DFT results

DFT-r2SCAN run on InP (space group P63mc), wurtzite structure, in shear on (0001) along [2-1-10], other stresses relaxed finished: distance between the In-P neighbours that the load stretches most (at 17.5% shear strain) = 2.590 Å, distance between the In-P neighbours that the load stretches most (at 21% shear strain) = 2.601 Å, distance between the In-P neighbours that the load stretches most (at 24.5% shear strain) = 2.613 Å, distance between the In-P neighbours that the load stretches most (at 28% shear strain) = 2.628 Å, distance between the In-P neighbours that the load stretches most (at 31.5% shear strain) = 2.643 Å, distance between the In-P neighbours that the load stretches most (at 33.2% shear strain) = 2.652 Å